DFT results

When holes in yttrium(III) selenide [Fddd] is calculated with HSE06 + SOC, the maximum PF/τ at 300 K is 5.7 ×10¹⁰ W/(m K² s), the maximum PF/τ at 600 K is 14 ×10¹⁰ W/(m K² s) and the maximum PF/τ at 900 K is 22 ×10¹⁰ W/(m K² s).
We ran r2SCAN and r2SCAN+rVV10 on Al2SbP [I-42d] (remark: signs depend on the cell's orientation) and found that its lattice contribution to the linear electro-optic coefficient r41 is -0.44 pm/V and its lattice contribution to the linear electro-optic coefficient r63 is -0.50 pm/V.
We ran r2SCAN + SOC on holes in indium antimonate [P2_1/c] and found that its maximum PF/τ at 300 K is 5.8 ×10¹⁰ W/(m K² s), its maximum PF/τ at 600 K is 17 ×10¹⁰ W/(m K² s) and its maximum PF/τ at 900 K is 27 ×10¹⁰ W/(m K² s).
We ran r²SCAN on Ba3YIr2O9 [P63/mmc] and found that its rms displacement of Ba along c at 298 K is 0.102 angstrom, its rms displacement of Ba perpendicular to c at 298 K is 0.090 angstrom, its rms displacement of Y along c at 298 K is 0.060 angstrom, its rms displacement of Y perpendicular to c at 298 K is 0.063 angstrom, its rms displacement of Ir along c at 298 K is 0.053 angstrom and its rms displacement of Ir perpendicular to c at 298 K is 0.058 angstrom.